Calculated properties

Pb3Cd3S4Se2 in Cm, neutral Cd vacancy (next to 4 S), 36-atom cell, from the pure elements; PBEsol; formation energy E$_{f}$ 2.04 eV
Mg-Pt-In compound MgPtIn in I4mm, (1 0 0) facet, 13.9 Å film; HSE06 (remark: doubtful: it includes the strain energy of another functional's geometry); surface formation energy 1.21 J/m²
Cd$_{4}$As$_{5}$P$_{3}$ in P1; PBEsol; formation energy from the elements -0.03 eV/atom
magnesium indium aluminum oxide Mg$_{2}$InAl$_{3}$O$_{8}$ in C2/m, neutral magnesium vacancy (V$_\text{Mg}$), 28-atom cell; PBEsol; total spin magnetic moment of the cell 2 μ_B; largest local spin magnetic moment μ$_{spin}$ 0.352 μ_B
SiSe$_{2}$ in C2/m; rVV10 (remark: doubtful: it relaxed to a cell whose proportions differ from the given one's by over 8%); theoretical widest DOS gap near the Fermi level E$_{F}$ 1.285 eV; theoretical highest occupied to lowest unoccupied eigenvalue gap 1.285 eV; vs experiment: SiSe2 (phase not stated): band gap = 2.4 eV
VSnSe4, S substituting for Se (next to 2 Sn and 1 V) in a sheet, 12.5% S; rVV10; workfunction 5.63 eV
Pb$_{4}$SSe$_{3}$ in P4/mmm, neutral selenium vacancy (V$_\text{Se}$) (site 1 of 2), 32-atom cell, from the pure elements; LDA (remark: doubtful: it includes the strain energy of another functional's geometry); formation energy E$_{f}$ 2.43 eV
YRh2Sn in I4/mmm, (100) surface, 6.7 Å film; HSE06 (remark: doubtful); D(E) averaged from about 0.2 eV below to about 0.2 eV above E$_{F}$ 0.528 states/eV per atom
scandium nickel silicide Sc$_{2}$Ni$_{3}$Si in P6$_{3}$/mmc; r2SCAN+rVV10; volume per atom 13.5 Å³/atom
Nb-Pt-Au compound Nb$_{2}$Pt$_{9}$Au in P4/mmm, tantalum-on-niobium substitution (Ta$_\text{Nb}$), 1 in 8; r2SCAN+SOC; D(E) averaged from about 0.4 eV below to about 0.4 eV above E$_{F}$ 0.470 states/eV per atom
lead manganese bromide PbMnBr$_{4}$ in P2/m, 2D slab, 1 layer; HISS; VBM depth below vacuum 7.59 eV
Ti$_{4}$GeN$_{3}$ in P6$_{3}$/mmc, carbon-on-nitrogen substitution (C$_\text{N}$) (site 1 of 2), 16.7% C; r2SCAN; D(E) averaged from about 0.4 eV below to about 0.4 eV above E$_{F}$ 0.405 states/eV per atom
Pb$_{8}$S$_{3}$Se$_{3}$Te$_{2}$ in Pm, tin-on-lead substitution (Sn$_\text{Pb}$) (site 1 of 8), 1 in 16; PET-OMAD-S (machine-learned potential); energy of substitution 0.20 eV
tantalum vanadium gallium carbide TaV$_{3}$Ga$_{2}$C$_{2}$ in P3m1, (11$\bar{2}$0) facet, 7.4 Å film; PBEsol; theoretical band-gap energy 0.00 eV
A-site-ordered perovskite CaPd$_{3}$V$_{4}$O$_{12}$, molybdenum-on-vanadium substitution (Mo$_\text{V}$), 1 in 8; SCAN+rVV10; D(E) averaged from about 0.4 eV below to about 0.4 eV above E$_{F}$ 0.365 states/eV per atom; spin polarization near the Fermi level 81.30 %; total spin magnetic moment of the cell 9 μ_B; largest local spin magnetic moment μ$_{spin}$ 1.252 μ_B
(0 1 0)-oriented PdTeSe surface in P2$_{1}$/m, 9.8 Å film; PET-OMat-S (machine-learned potential); surface formation energy 0.61 J/m²